DFT results

According to HSEsol, rhombohedral Hf2Mo3Pt [R-3m, rhombohedral] (remark: without LO-TO splitting) has a highest zone-center phonon of 301 cm-1.
At the PET-OMat-S (machine-learned potential) level, hexagonal ScAg2Al3 [P6/mmm, hexagonal] (on the lattice of ScCu2Al3) (remark: without LO-TO splitting) shows a highest zone-center phonon of 521 cm-1.
At the HSE06 level, monoclinic Cu2Ga2SeTe3 [C2, monoclinic] (-2.4% biaxial strain in the (001) plane) (remark: without LO-TO splitting) shows a highest zone-center phonon of 238 cm-1.
According to SevenNet-0 (machine-learned potential), tetragonal Nb4Ni4SiGe3 [I4mm, tetragonal] (+1.5% uniaxial strain along [110]) (remark: without LO-TO splitting) has a highest zone-center phonon of 364 cm-1.